Computed values

MnTeS2 in R-3m, No. 166, -2% biaxial strain in the (0001) plane | GGA-PBEsol | strain energy per atom 8.036 meV per atom | average in-plane stress (σxx + σyy)/2 (tensile > 0) -3.415 GPa
V3Mo2 in R-3m, No. 166, +3% uniaxial strain along [11-20] | PET-OMat-S (machine-learned potential) | strain energy per atom 3.801 meV per atom | σ (uniaxial, tension positive) 2.865 GPa
Fe2Pt5Ni3 in C2/m, No. 12, +2% uniaxial strain along [010] | EAM (force field) | strain energy per atom 1.154 meV per atom | σ (uniaxial, tension positive) 1.438 GPa
In4NP2As in Pm, No. 6, -3% biaxial strain in the (100) plane | GFN1-xTB (tight binding) | strain energy per atom 16.11 meV per atom | average in-plane stress (σxx + σyy)/2 (tensile > 0) -3.563 GPa
AgIn3As2Te2 in P-4m2, No. 115, +2.25% shear strain between [001] and [100] | DFT-LDA | strain energy per atom 1.195 meV per atom | stress in shear 0.578 GPa
BaZrPbO5 in C2/c, +1% biaxial strain in the (100) plane, other dimensions held | MACE-MPA-0 (machine-learned potential) | strain energy per atom 2.139 meV per atom | average in-plane stress (σxx + σyy)/2 (tensile > 0) 1.933 GPa
Rb2K2AgAuP2 in Pm, No. 6, +0.75% biaxial strain in the (010) plane | GGA-PBEsol | strain energy per atom 0.442 meV per atom | average in-plane stress (σxx + σyy)/2 (tensile > 0) 0.342 GPa
Ba2AgSbO6 in I4/m, No. 87, -2.4% uniaxial strain along [001] | SevenNet-0+D3(BJ) (machine-learned potential) | strain energy per atom 2.088 meV per atom | σ (uniaxial, tension positive) -1.824 GPa